Simulation summary

Crystal  System  Theory  Remark  Result
In at the Σ13 (510)[001] STGB in fcc Cu  0.98 nm² per solute atom  PBEsol  only its sign in r2SCAN was checked against measurements  Rice-Wang change in the work of separation per solute atom (negative if embrittling) (solute at its most stable site on either fracture surface) -0.10 eV
bcc Mo Σ11 (332)[1-10] symmetric tilt grain boundary containing Y  0.93 nm² per solute atom  r²SCAN  only its sign was checked against measurements  Rice-Wang change in the work of separation per solute atom (negative if embrittling) (solute left where the cleavage finds it) -1.07 eV; change in the work of separation per area (solute left where the cleavage finds it) -0.18 J/m²
Be at the coincidence interface of Mo(001) with TiN(001)  one solute atom per 0.79 nm², matched at 8:9 surface cells, rotated by 45°, TiN strained by -0.7% and -0.7%  r²SCAN  this method missed its lab check; an idealized interface, with no sites tried inside the TiN  Rice-Wang change in the work of separation per solute atom (negative if embrittling) (solute on the Mo fracture surface) 0.55 eV; change in the work of separation per area (solute on the Mo fracture surface) 0.11 J/m²